splitting of AlH(N(CH₃)₃)* into AlH* and N(CH₃)₃* on the Al/Sc termination of Al₃Sc(111) by rev-vdW-DF2 (remark: this method missed its lab check) => forward barrier Ea,fwd, referenced to the adsorbed reactant 0.58 eV
ZrO₂ on SiO₂/Si(001), O atom (bonded to 2 Si at 1.63 Å with an angle of 135°; 2.9 Å into the amorphous SiO2 from the Si/SiO2 interface at the channel's upper face) in a stack by PBEsol ΔSCF on HSE06 geometries (remark: atoms' shifts narrowly missed their lab check; one small model of the interface) => O 1s binding energy shift with respect to the average peak position within the amorphous SiO₂ on the upper surface of the channel 0.03 eV, initial-state contribution to the O 1s core-level shift relative to the mean line position inside the amorphous SiO₂ on the upper face of the channel -0.03 eV, final-state (FS) part of the oxygen 1s photoemission shift, measured from the average line inside the amorphous SiO₂ atop the channel 0.06 eV
gaseous SnH2Me, name: dihydrido(methyl)tin by ωB97X-D3(BJ) => zero-point energy 1.317 eV, harmonic wavenumber of the lowest-frequency vibration 112 cm^-1, highest harmonic frequency ω_max 3181 cm^-1
wurtzite GaN [P63mc], B on Ga's site, neutral by r2SCAN meta-GGA => interatomic separation r(B-N) for the 4 N atoms closest to B 1.67 Å, force constant k of the B–N stretch (4 nearest N atoms) 1.5 eV/Å²
amorphous HfO₂/monolayer MoS₂ stack, O atom (bonded to 1 H at 0.96 Å and 2 Hf at 2.12 to 2.18 Å; 1.2 Å into the amorphous HfO2 from the interface) in a stack by HSE06 on HSE06+D3(BJ) geometries (remark: one small model of the interface) => IAO atomic charge of oxygen in the electronic ground state -0.78 e
clean W(110), reaction MoF6 → MoF5* + F* at a full inhibitor layer of aniline (bound by aniline → C6H6N* + ½ H2; 2.0 per nm²), less one molecule per cell,, 1.48 nm² cell, gas at 10 Pa by transition-state theory on optB88-vdW//r²SCAN+rVV10 (remark: not checked against measurements; from a constrained structure, not a true saddle; other bonds change too; with estimated vibrations) => lg(r_net / s⁻¹) per site, competing pathways excluded, T = 250 °C 4.2, lg(r_net / s⁻¹) per site, competing pathways excluded, T = 400 °C 4.1, lg(r_net / s⁻¹) per site, competing pathways excluded, T = 550 °C 4.1
non-crystalline In–Ga–Zn oxide with [In]:[Ga]:[Zn] = 1:2:1, O atom (bonded to 2 In and 2 Zn; 3.42 Å from the defect) at an O vacancy holding one H (charge +1; as H on metal; the missing O was bonded to 3 In and 1 Ga; nearest metals In at 1.9 Å, In at 2.5 Å, In at 2.6 Å, Ga at 2.7 Å and Zn at 3.0 Å) by r2SCAN meta-GGA (remark: not checked against measurements; a learned potential made the glass; includes a lasting rearrangement of the glass; without the cell's charged background, about 0.2 eV higher per unit of positive charge; with the core hole its sign may differ) => initial-state oxygen 1s core-electron binding energy minus its mean value in the film without defects -0.03 eV, initial-state ΔBE(O 1s) vs. the same atom without the defect -0.35 eV
3C-carborundum [F4̄3m, cubic], interstitial lithium (Liᵢ), charge +1, no free-carrier scattering, 1e20 defects/cm³ by r²SCAN + T-matrix and Boltzmann transport (remark: this method missed its lab check on dopants that give free carriers; the defect's scattering is probably a little low; may not be converged in the phonon mesh) => lattice thermal conductivity at 300 K with a boundary scattering length of 20 nm 33.9 W/mK, lattice thermal conductivity at 300 K with a boundary scattering length of 100 nm 91.0 W/mK, lattice thermal conductivity at 300 K with a boundary scattering length of 1000 nm 205 W/mK
the reaction C2* → 2 C* on Al/Ir-terminated IrAl(110) by RPBE//rev-vdW-DF2 (remark: the surface itself rearranges; only an estimate, as no saddle converged) => forward barrier Ea,fwd, referenced to the adsorbed reactant 2.52 eV
Cl on O's site in amorphous Ga2O3, charge -1, as a chloride ion, with two electrons trapped near it, with Cl bonded to Ga at 2.27 Å, Ga at 2.44 Å by r2SCAN meta-GGA (remark: a learned potential made the glass; the ion has left its site, so it's more like an interstitial near a neutral vacancy) => harmonic wavenumber of the highest localised defect vibration (host immobilised) 304 cm^-1, Bader partial charge on that chlorine -0.65 e
gas-phase reaction [AlH2(NH2)]2 → 2 AlH2(NH2) by a collision-limit estimate on r²SCAN-D4//PBE0-D3(BJ) (remark: not checked against measurements) => log10 of an upper bound on the high-pressure rate constant in s⁻¹ at 200 °C -7.3, log10 of an upper bound on the high-pressure rate constant in s⁻¹ at 300 °C -2.6, log10 of an upper bound on the high-pressure rate constant in s⁻¹ at 400 °C 0.6
H2 adsorbed on Ru(0001) precovered with 2.5 chd per nm², 1.59 nm² cell, chd: 1,3-cyclohexadiene by r²SCAN+rVV10//rev-vdW-DF2 (remark: a rough estimate, and no saddle) => E_barrier for adlayer penetration, from the gas phase 0.09 eV
an isolated pair of neutral Cd and Bi atoms, lowest electronic state found, relative to the separate atoms by scalar-relativistic PBE0 (remark: not checked against measurements) => interaction energy ΔE_int at 0.9 Å 544.1 eV, interaction energy ΔE_int at 1 Å 348.2 eV, interaction energy ΔE_int at 1.1 Å 225.1 eV
amorphous SiO₂ with a surface OH density of 4.1 nm⁻², etch step (*O)SiF3 + HCl(g) + NH3(g) → *OH + NH3(g) + SiClF3(g) (HCl breaking the last Si-O back bond, with NH3 as the proton's relay; once the site has reacted with 2 HF), at the Si that starts bonded to F at 1.56, F at 1.57, F at 1.57 and O at 1.60 Å, whose 1.60 Å bond breaks, 1.45 nm² cell by r²SCAN+rVV10 (remark: one patch of a glass that a learned potential made; one site of one small amorphous model; the saddle covers only a later part of the step; the surface is metastable, as it has a lower form) => change Δp in the outward component of the cell's electric dipole moment from the starting surface to the activated complex 0.33 e Å
hexagonal WC (tungsten monocarbide) [P6̄m2, hexagonal], cobalt interstitial migration by optB86b-vdW on r²SCAN geometries (remark: not checked against measurements) => migration energy in the (001) plane 3.09 eV, upper bound on the barrier to 3D long-range migration, Em 5.37 eV, E_sol of Co at the highest saddle point (μ_Co = E_bulk) 8.63 eV
interstitial oxygen in a stack of amorphous SiO₂ sandwiched between Pt(111) electrodes, 2.0 Å from the electrode's outer plane at interface 1, 9.9×10¹³ per cm² by HSE06 hybrid DFT (remark: one site in one model; run without spin) => Bader electrons gained by the electrode from the defect -0.91, Bader effective charge of the O atom (negative = electrons gained) -1.28 e
Si (elemental silicon), interstitial calcium (Caᵢ), in its lowest form at each charge by r2SCAN meta-GGA => lowest eigenvalue of the elastic dipole tensor in charge state +1, with the Fermi level at the VBM (positive for lattice expansion) 13.0 eV, middle of the three eigenvalues of the elastic dipole P, charge state q = +1, Fermi level pinned at the VBM, P > 0 for expansion 13.3 eV, maximum eigenvalue of the elastic dipole tensor Pij for q = +1 and EF = E_VBM (positive = expansive) 13.3 eV
a parallel bilayer of InSe in AbbA BccB stacking, at +2% biaxial strain, sites lettered from the bottom, anions in capitals by DFT-LDA (remark: not checked against measurements) => vertical distance between the nearest atomic planes of adjacent layers 2.822 Å, potential step (top vacuum minus bottom vacuum) 0.7 mV, interlayer C-mode frequency (rigid-layer approximation) 15.2 cm^-1, interlayer breathing mode of rigid layers 25.4 cm^-1, ΔV (electrostatic potential averaged over atomic sites, top layer − bottom layer) -2.5 mV
fourth transition state in the aqueous oxidation of the Ga-P bond of Ga(OH)2(H2O)-PH2 (a cluster model of GaP) by Cl2, 3 further explicit waters, etchant at 1 mol/L, multistep oxidation; at this point: Ga-P breaks by ωB97M-V/SMD//B3LYP-D4 => Wiberg bond index (WBI) for the Ga-P bond to the departing group 0.40, IAO charge on the central Ga atom 1.12 e, q_IAO(leaving P) 0.46 e
thermal ALD of NiAl on Al/Ni-terminated NiAl(110) from Ni(iPr-dad)2, then AlH(CH3)2, doses: 10 Pa for 2 s then 100 Pa for 10 s, with 5 s purges, iPr-dad: 1,4-diisopropyl-1,4-diazabutadiene by a mean-field microkinetic model on RPBE//rev-vdW-DF2 (worse than guessing on published processes) (remark: this model missed its lab check; the model has no sink for the precursor's carbon, so any that stays limits growth; saturation is unsure, as dense layers rebuild the surface; no growth of NiAl, with solid C favoured; that may be false, as this functional puts deposition too far uphill; not yet steady) => net per-cycle Al growth at 300 °C 0.022 atoms/nm², net per-cycle Ni growth at 300 °C 0.00 atoms/nm²
aqueous cleavage of the Si-O bond of Si(OPO(OH)2)(OSiH3)2-OSiH3 (a cluster model of SiO2) by OH⁻, 3 further explicit waters, etchant at 1 mol/L, an alternative to the lowest path found, associative path by ωB97M-V/C-PCM//B3LYP-D4 (remark: this method missed its lab check) => Gibbs free energy barrier at 25 °C (largest rise from the reactants or any preceding minimum) 50.9 kJ/mol
subsurface H interstitial at the Si-terminated (112) surface of tetragonal WSi₂, the most weakly bound atom of an adsorbed layer of 9.7 H atoms/nm² (8 per cell), with the others left on the surface, most stable site 2.15 to 4.3 Å deep by rev-vdW-DF2 => maximum displacement of a substrate atom due to all H atoms in the supercell 0.36 Å, host-lattice strain energy per cell due to all H atoms 0.62 eV
clean Mo(110), surface Mo atom (bonded to 10 Mo, and to S of the adsorbate; level with the adsorbate-free surface's top heavy atom; one of 3 alike) beside reacted SOCl2 (split into S (on Mo), O (on Mo) and 2 × Cl (on Mo)), coverage 0.89 per nm² by r²SCAN on r²SCAN+rVV10 geometries (remark: other products may be lower) => ground-state partial charge on Mo from Bader analysis 0.15 e, Mo Bader charge (core-hole state, incl. hole charge) -0.30 e, highest minus lowest initial-state Mo 3d5/2 core-level shift (CLS) among like atoms 0.13 eV
reaction CoCp(CO)2* + H* → Co(CO)2* + CpH* on Si-terminated CoSi2(111) by r²SCAN+rVV10//rev-vdW-DF2 (remark: this method puts whole depositions too far uphill) => ΔrE for separately adsorbed species -1.08 eV